Task: estimate the optB88-vdW result for CdO<sub>6</sub>TaV in Cm (remark: doubtful: the cell and its end members may not have kept one structure).
Answer: mixing energy relative to CdV<sub>2</sub>O<sub>6</sub> and CdTa<sub>2</sub>O<sub>6</sub> in the C2/m structure 12.33 meV/atom